ZrV2Te4 (C2/m) was studied in DFT-PBEsol (remark: not the ground state), where its cell volume per atom equals 24.4 A^3/atom.